{"compound": "gas-phase dissociative ionization e⁻ + MgCp(NCO) → Mg(NCO)⁺ + Cp + 2 e⁻", "method": "B2GP-PLYP-D3(BJ)//ωB97X-D3(BJ)", "remark": "not checked against measurements", "thermochemical onset at 0 K [eV]": 11.43}
{"compound": "reaction NiF(g) + e⁻ → Ni⁺(g) + F⁻(g) + e⁻", "method": "ωB97M-V//ωB97X-D3(BJ)", "remark": "not checked against measurements", "thermochemical onset at 0 K [eV]": 8.65}
{"compound": "gas-phase electron-impact dissociative ionization TeOF2 + e⁻ → O⁺ + TeF2 + 2e⁻", "method": "PBE0-D3(BJ)//ωB97X-D3(BJ)", "remark": "not checked against measurements", "thermochemical onset at 0 K [eV]": 18.09}
{"compound": "dissociative electron attachment to gas-phase SO2Cl yielding Cl⁻ and SO2", "method": "ωB97M-V//ωB97X-D3(BJ)", "remark": "not checked against measurements", "thermochemical onset at 0 K [eV]": -3.16}
{"compound": "gas-phase dissociative ionization e⁻ + SnMe2(NH2) → SnMe(NH2) + CH3⁺ + 2 e⁻", "method": "B2GP-PLYP-D3(BJ)//ωB97X-D3(BJ)", "remark": "not checked against measurements", "thermochemical onset at 0 K [eV]": 10.91}
{"compound": "the gas-phase dissociative ionization e⁻ + Hf(EtCp)(NMe2)3 → Hf(EtCp)(NMe2)2 + NMe2⁺ + 2 e⁻", "method": "B2GP-PLYP-D3(BJ)//ωB97X-D3(BJ)", "remark": "not checked against measurements; a ground state's spin is unsure; the ion is taken intact, though it has a lower isomer", "thermochemical onset at 0 K [eV]": 12.78}
{"compound": "gas-phase DEA reaction LaOF + e⁻ → LaF⁻ + O", "method": "CCSD(T)//ωB97X-D3(BJ)", "remark": "not checked against measurements", "thermochemical onset at 0 K [eV]": 6.54}
{"compound": "polar dissociation of an isolated LuCl3 molecule to LuCl2⁺ and Cl⁻ by electron impact", "method": "B2GP-PLYP-D3(BJ)//ωB97X-D3(BJ)", "remark": "not checked against measurements", "thermochemical onset at 0 K [eV]": 8.63}
{"compound": "the gas-phase dissociative ionization e⁻ + CHBrI2 → CHI2⁺ + Br + 2 e⁻", "method": "CCSD(T)//ωB97X-D3(BJ)", "thermochemical onset at 0 K [eV]": 10.19}
{"compound": "polar dissociation of an isolated MoSF4 molecule to MoSF3⁺ and F⁻ by electron impact", "method": "CCSD(T)//ωB97X-D3(BJ)", "remark": "not checked against measurements; some of this molecule's thresholds have a large triples correction", "thermochemical onset at 0 K [eV]": 9.60}
{"compound": "gas-phase ion-pair formation e⁻ + SnH3(OSiMe3) → SnH3⁻ + OSiMe3⁺ (rearranged) + e⁻", "method": "B2GP-PLYP-D3(BJ)//ωB97X-D3(BJ)", "remark": "not checked against measurements", "thermochemical onset at 0 K [eV]": 8.24}
{"compound": "gas-phase dissociative ionization e⁻ + HfCpH3 → HfH3 + Cp⁺ + 2 e⁻", "method": "CCSD(T)//ωB97X-D3(BJ)", "remark": "not checked against measurements", "thermochemical onset at 0 K [eV]": 13.42}
{"compound": "gas-phase dissociative ionization e⁻ + RhCp(C2Me2) → RhCp⁺ + MeC≡CMe + 2 e⁻", "system": "C2Me2: 2-butyne", "method": "PBE0-D3(BJ)//ωB97X-D3(BJ)", "remark": "not checked against measurements", "thermochemical onset at 0 K [eV]": 9.13}
{"compound": "dissociative electron attachment to gas-phase TaH2Cl2 yielding H⁻ and TaHCl2", "method": "CCSD(T)//ωB97X-D3(BJ)", "remark": "not checked against measurements", "thermochemical onset at 0 K [eV]": 2.25}
{"compound": "the gas-phase ion-pair formation e⁻ + HfI(NMe2) → Hf(NMe2)⁺ + I⁻ + e⁻", "method": "r²SCAN-D4//ωB97X-D3(BJ)", "remark": "not checked against measurements", "thermochemical onset at 0 K [eV]": 6.67}
{"compound": "gas-phase dissociative ionization e⁻ + Se(SiMe3)F → SeF + SiMe3⁺ + 2 e⁻", "method": "CCSD(T)//ωB97X-D3(BJ)", "remark": "not checked against measurements", "thermochemical onset at 0 K [eV]": 9.61}
{"compound": "electron-impact cracking of LaCl2I gas to LaClI⁺ + Cl + 2e⁻", "method": "r²SCAN-D4//ωB97X-D3(BJ)", "remark": "not checked against measurements", "thermochemical onset at 0 K [eV]": 11.20}
{"compound": "the gas-phase ion-pair formation e⁻ + InMe(OH2) → InMe⁻ + H2O⁺ + e⁻", "method": "CCSD(T)//ωB97X-D3(BJ)", "remark": "not checked against measurements", "thermochemical onset at 0 K [eV]": 12.61}
{"compound": "the gas-phase dissociative ionization e⁻ + SnCl3(OSiMe3) → SnCl3 + OSiMe3⁺ (rearranged) + 2 e⁻", "method": "PBE0-D3(BJ)//ωB97X-D3(BJ)", "remark": "not checked against measurements", "thermochemical onset at 0 K [eV]": 9.73}
{"compound": "the gas-phase dissociative ionization e⁻ + HfH(NMe2) → HfH + NMe2⁺ + 2 e⁻", "method": "PBE0-D3(BJ)//ωB97X-D3(BJ)", "remark": "not checked against measurements; the spin-orbit correction may lower a closed shell slightly too much; a ground state's spin is unsure; the ion is taken intact, though it has a lower isomer", "thermochemical onset at 0 K [eV]": 12.76}
{"compound": "electron-impact cracking of NbOCl gas to NbCl⁺ + O + 2e⁻", "method": "r²SCAN-D4//ωB97X-D3(BJ)", "remark": "not checked against measurements", "thermochemical onset at 0 K [eV]": 14.84}
{"compound": "the gas-phase dissociative ionization e⁻ + HfCl(OMe)2 → HfCl(OMe) + OCH3⁺ (rearranged) + 2 e⁻", "method": "r²SCAN-D4//ωB97X-D3(BJ)", "remark": "not checked against measurements; the spin-orbit correction may lower a closed shell slightly too much", "thermochemical onset at 0 K [eV]": 12.61}
{"compound": "gas-phase dissociative electron attachment e⁻ + ScH(vinyl)2 → ScH(vinyl) + C2H3⁻", "method": "PBE0-D3(BJ)//ωB97X-D3(BJ)", "remark": "not checked against measurements", "thermochemical onset at 0 K [eV]": 2.94}
{"compound": "dissociative electron attachment to gas-phase NCO yielding O⁻ and CN", "system": "parent molecule: the neutral radical of the isocyanato ligand", "method": "CCSD(T)//ωB97X-D3(BJ)", "remark": "not checked against measurements", "thermochemical onset at 0 K [eV]": 4.30}
{"compound": "the gas-phase dissociative ionization e⁻ + ZrCl3(NMe2) → ZrCl2(NMe2) + Cl⁺ + 2 e⁻", "method": "B2GP-PLYP-D3(BJ)//ωB97X-D3(BJ)", "remark": "not checked against measurements", "thermochemical onset at 0 K [eV]": 17.94}
{"compound": "gas-phase dissociative ionization e⁻ + TaMe2 → TaMe + CH3⁺ + 2 e⁻", "method": "r²SCAN-D4//ωB97X-D3(BJ)", "remark": "not checked against measurements", "thermochemical onset at 0 K [eV]": 13.38}
{"compound": "gas-phase dissociative electron attachment e⁻ + GaMe2(SH) → GaMe2⁻ + SH", "method": "r²SCAN-D4//ωB97X-D3(BJ)", "remark": "not checked against measurements", "thermochemical onset at 0 K [eV]": 2.86}
{"compound": "the gas-phase dissociative electron attachment e⁻ + SiF3(NMe2) → SiF3⁻ + NMe2", "method": "B2GP-PLYP-D3(BJ)//ωB97X-D3(BJ)", "remark": "not checked against measurements", "thermochemical onset at 0 K [eV]": 2.19}
{"compound": "the gas-phase dissociative electron attachment e⁻ + MnCp(NH2) → Mn(NH2)⁻ + Cp", "method": "PBE0-D3(BJ)//ωB97X-D3(BJ)", "remark": "not checked against measurements", "thermochemical onset at 0 K [eV]": 2.59}
{"compound": "the gas-phase dissociative electron attachment e⁻ + TiH3(SH) → TiH2(SH)⁻ + H", "method": "B2GP-PLYP-D3(BJ)//ωB97X-D3(BJ)", "remark": "not checked against measurements", "thermochemical onset at 0 K [eV]": 0.95}
{"compound": "gas-phase electron-impact dissociative ionization SeO2F + e⁻ → O⁺ + SeOF + 2e⁻", "method": "B2GP-PLYP-D3(BJ)//ωB97X-D3(BJ)", "remark": "not checked against measurements", "thermochemical onset at 0 K [eV]": 16.04}
{"compound": "gas-phase dissociative electron attachment e⁻ + GeMeBr3 → GeMeBr2 + Br⁻", "method": "B2GP-PLYP-D3(BJ)//ωB97X-D3(BJ)", "remark": "not checked against measurements", "thermochemical onset at 0 K [eV]": 0.12}